DFT results

DFT (PBE) gives Ba2NbZrO6 in P4/mmm, tetragonal (shear strain of +4.5% between the [110] and [001] directions) an electronic DOS in a window of about ±0.2 eV centered on the Fermi energy of 0.234 states/eV per atom, an energy relative to the unstrained structure of 7.346 meV per atom and a shear stress component of 3.570 GPa.
PBE+D3(BJ) predicts that cotunnite-type CaH2 in Pnma (remark: doubtful: the result may have an error that comes from the set-up or the analysis) has an electron effective mass of 0.77 mₑ.
HSE06@PBE gives a sheet of SnSiS2Se2 (biaxially strained in plane by +3%) (remark: doubtful) an electron affinity of 5.82 eV.
DFT (PBEsol) predicts that SrAl2HfO6 in P4/mmm, tetragonal (5 GPa) has an a-axis length of 3.646 Å, a lattice constant c of 7.301 Å, a density of 7.119 g/cm³, a mean NN distance of 1.960 Å, a minimum first-shell coordination distance d_min of Hf of 2.419 Å and a maximum distance from Hf to its first-shell neighbors of 2.578 Å.
vdW-DF gives HfZrO4 in P-4m2, tetragonal a min. optical phonon freq. at Γ (imag. as negative) of 36.18 cm^-1.
DFT (PBE) gives W5MoN6 in P-6m2, hexagonal (ε_biax = +1.5% in the (0001) plane, all other strains zero) an electronic DOS in a window of about ±0.4 eV centered on the Fermi energy of 0.567 states/eV per atom, an energy relative to the unstrained structure of 11.13 meV per atom and a direction-averaged in-plane stress σ_ip (positive for tension) of 11.39 GPa.
r2SCAN meta-GGA predicts that Ba2TiSnO6 in Pmm2, orthorhombic (in the Pb2TiSnO6 lattice) has a calculated minimum direct energy gap of 3.299 eV.
r2SCAN meta-GGA gives Ti2CN in Cm, monoclinic a calculated bandgap of 0.00 eV.
DFT (PBEsol) gives HgCd7S6Te2 in P3m1, trigonal (+1% biaxial strain parallel to (0001)) an energy relative to the unstrained structure of 1.248 meV per atom and a direction-averaged in-plane stress σ_ip (positive for tension) of 0.876 GPa.
DFT (PBE) predicts that In3Ga2NSb4 in R3m has an atomic volume of 29.6 Å^3/atom.
r2SCAN meta-GGA predicts that WCo3PtNi3 in P-4m2 (+2% uniaxial strain along [110]) has a total magnetic moment per atom of 0.61 μ_B/atom.
DFT (PBEsol) gives TiPdSi2 in Pmc21, orthorhombic an electronic DOS in a window of about ±0.4 eV centered on the Fermi energy of 0.535 states/eV per atom.